Computed values

When ScGaAl2N4 (P-42m) (+1.5% biaxial strain in the (001) plane, other dimensions held) is calculated with r²SCAN, the energy relative to the unstrained cell is 6.239 meV/atom and the mean in-plane stress, positive in tension is 5.736 GPa.

When NaRhS₂ (P3̄m1, No. 164) (+2% uniaxial deformation along [112̄0]) is calculated with r²SCAN, the energy relative to the unstrained cell is 2.964 meV/atom and the uniaxial stress, positive in tension is 2.676 GPa.